Computed values

Ca$_{2}$PaPuO$_{8}$ (#65)
functional: DFT-r2SCAN
effective density of valence states at 300 K: 1.7e+20 per cm³
distance to the next valence band of its spin: 0.34 eV
distance to the valence top of the other spin: 0.01 eV

UNiGa5 (P4/mmm)
functional: DFT-r2SCAN
nearest neighbours (Ni–Ga): 2.48 Å
nearest neighbours (Ga–Ga): 2.60 Å
nearest neighbours (U–Ga): 2.97 Å

Ti2PdZn3 (Cmmm)
functional: DFT-r2SCAN
formation energy: -0.34 eV per atom

BaCr$_{2}$(SeO$_{3}$)$_{4}$ (#2)
functional: r2SCAN+U
distance to the next valence band of its spin: 0.01 eV

Hf$_{3}$Ir$_{2}$PdAl$_{3}$ (#189)
functional: DFT-r2SCAN
wavelength (dip in reflectance): 550 nm
reflectance (dip in reflectance): 48 %

CaP$_{3}$ (#12)
functional: DFT-HSE06
calculated band gap: 0.08 eV

β-Sr$_{2}$CrO$_{4}$ (#33)
functional: r2SCAN+U
hole mass (along b): 7.5 m_e
hole mass (along c): 20 m_e

La$_{2}$CuAg$_{3}$Sn$_{4}$ (#115)
functional: DFT-r2SCAN
formation energy: -0.44 eV per atom

Pd$_{6}$InTe$_{2}$ (#189)
functional: DFT-r2SCAN
remark: metallic, and in good metals electrons carry most of the heat
bulk over shear modulus: 7.41
longitudinal sound speed: 3.77 km/s
transverse sound speed: 1.28 km/s
mean sound speed: 1.45 km/s
Debye temperature: 165 K
minimum lattice thermal conductivity: 0.51 W/(m K)

LaRhIrSnP (#129)
functional: DFT-r2SCAN
electrons per atom (filled shells, Ir 5d): 8.1
band centre from the Fermi level (filled shells, Ir 5d): -2.56 eV
electrons per atom (filled shells, Sn 5s): 1.3
band centre from the Fermi level (filled shells, Sn 5s): -8.06 eV
electrons per atom (filled shells, Sn 5p): 2.7
band centre from the Fermi level (filled shells, Sn 5p): -3.33 eV

AlSnF$_{5}$ (#71)
functional: DFT-r2SCAN
energy above hull: 97 meV/atom
cohesive energy: 4.75 eV/atom
density: 3.85 g/cm³
formation energy with spin-orbit coupling: -3.139 eV/atom

HfNiGe (F-43m)
functional: DFT-r2SCAN
nearest neighbours (Hf–Ni): 2.52 Å
nearest neighbours (Ni–Ge): 2.52 Å

La6Mg23Ru (Fm-3m)
functional: DFT-r2SCAN
plasma frequency: 1.98 eV
rms Fermi velocity: 2.43 ×10⁵ m/s
resistivity times mean free path: 33.1 ×10⁻¹⁶ Ω m²

ScPt$_{5}$B (#123)
functional: DFT-r2SCAN
nearest neighbours (Pt–B): 2.35 Å
nearest neighbours (Sc–Pt): 2.72 Å

MgHgSe2 (C2/m)
functional: r2SCAN+rVV10
hole mass (along b): 0.33 m_e
hole mass (at 6° from [101]): 0.86 m_e
hole mass (along [10−1]): 13 m_e

ZnRhF5 (C2/c)
functional: DFT-r2SCAN
electrons per atom (filled shells, Zn 3d): 9.9
band centre from the valence band top (filled shells, Zn 3d): -4.86 eV
electrons per atom (filled shells, Rh 4d): 7.0
band centre from the valence band top (filled shells, Rh 4d): -2.03 eV
electrons per atom (filled shells, F 2p): 5.6
band centre from the valence band top (filled shells, F 2p): -4.60 eV